Simulation summary

Crystal  System  Theory  Remark  E_seg relative to a substitutional site in bulk Ru (negative if bound) [eV]
S at the (101̄3)[12̄10] symmetric tilt grain boundary of hcp Ru  lowest-energy interstitial site, one solute atom per 0.67 nm²  r²SCAN  this method missed its lab check  -1.27